First-principles data

With PBEsol on HSE06 geometries, we obtain for Y<sub>Ge</sub> in rutile germania (space group P4<sub>2</sub>/mnm) (charge 0, spin 1/2, about Cs symmetry, nucleus: Ge with 6 O at 1.83 to 1.96 Å, 1.96 Å from the atom with the most spin) (remark: the isotropic part lacks core polarization) a ⁷³Ge Fermi contact hyperfine interaction of 5.48 MHz and an anisotropic ⁷³Ge hyperfine coupling constant b (A∥ = a + 2b) of 0.09 MHz.

With r2SCAN on HSE06 geometries, we obtain for interstitial vanadium (V, which isn't a vacancy) in diamond-cubic Ge (space group Fd-3m) (at the measured lattice, charge +1, spin 2, about Td symmetry, nucleus: Ge with 4 Ge at 2.45 Å, 4.71 Å from the atom with the most spin, mean of 12 alike) (remark: a mean over unlike nuclei or directions; the isotropic part lacks core polarization) a ⁷³Ge Fermi contact hyperfine interaction of -2.01 MHz and an anisotropic ⁷³Ge hyperfine coupling constant b (A∥ = a + 2b) of -0.02 MHz.